At the r2SCAN ΔSCF on r2SCAN+rVV10 geometries level, a Ru atom (bonded to 7 C, and to N and Si of the surface) of intact adsorbed Ru(EtCp)2 on β-Si3N4 (0001) surface without adsorbates (coverage 0.67 per nm²) (remark: not checked against measurements; the surface is metastable, as it has a lower form; partly dissociated, with a bond stretched by over 18%; less sure for a transition metal in a compound) shows a core-level Ru 3d5/2 binding-energy shift (relative to Ru bonded to 10 C in gaseous Ru(EtCp)2) of 0.99 eV, an initial-state part of the Ru 3d5/2 shift (relative to Ru bonded to 10 C in gaseous Ru(EtCp)2) of 2.39 eV and a final-state (screening) part of the Ru 3d5/2 shift (relative to Ru bonded to 10 C in gaseous Ru(EtCp)2) of -1.40 eV.